Calculated properties

Q: What does r2SCAN ΔSCF on r2SCAN+rVV10 geometries give for a Hf atom (in HfI3; bonded to 3 I, and to 3 F of the surface) of reacted HfI4 (split into HfI3 (on F) and I (on Hf)) on fluorinated (-111) surface of monoclinic HfO<sub>2</sub> with 18.3 F atoms per nm² (surface coverage 0.76 nm⁻²) (remark: not checked against measurements; the surface is metastable, as it has a lower form; other products may be lower; less sure for a transition metal in a compound)?
A: The core-level Hf 4f7/2 binding-energy shift (relative to Hf bonded to 4 I in gaseous HfI4) is -0.22 eV, the initial-state part of the Hf 4f7/2 shift (relative to Hf bonded to 4 I in gaseous HfI4) is 0.39 eV and the final-state (screening) part of the Hf 4f7/2 shift (relative to Hf bonded to 4 I in gaseous HfI4) is -0.61 eV.